Computed values

Compound	Symmetry	System	Theory	Remark	Result
In2Ge2O7	Fd-3m	at 2 GPa	PBEsol	-	hole mass (harmonic mean over directions) 1.808 m_e
SbSn<sub>2</sub>	#3	on the lattice of PbSn2	r2SCAN	doubtful	density of states within about 0.4 eV of the Fermi level 0.484 states/eV per atom
ordered Ba<sub>0.5</sub>Sr<sub>0.5</sub>ZrO<sub>3</sub>	#44	-2% biaxial strain in the (010) plane	SevenNet-l3i5+D3(BJ) (machine-learned potential)	-	volume 14.2 Å³/atom
Pt3Ag	Cmmm	-0.5% uniaxial strain along [001]	PBEsol	-	longest distance from Pt to its first shell of neighbours 2.795 Å; mean transverse strain 0.165 %